r2SCAN meta-GGA run on MnGe [P6/mmm] finished: V/N = 15.2 Å³ per atom
PBEsol+SOC run on U2Co3Al [P63/mmc] finished: near-Fermi-level density of states (DOS, window half-width ≈ 0.4 eV) = 1.661 states/eV per atom
r2SCAN meta-GGA run on Sn2NiInCu [#156], on the lattice of CuAuNiSn2 finished: theoretical energy gap = 0.00 eV
rVV10 run on CH8N4O4S [P-1], at 0.5 GPa finished: theoretical energy gap = 5.13 eV